First-principles data

O₂ on the clean TiO₂-terminated tetragonal SrTiO₃(001) surface, non-dissociative adsorption, θ = 0.83 nm⁻² by r²SCAN+rVV10 (remark: the real surface's reconstruction is left out) -> shortest bond from adsorbate O to surface Ti 2.46 angstrom, largest change in oxygen-oxygen bond length on adsorption -0.001 angstrom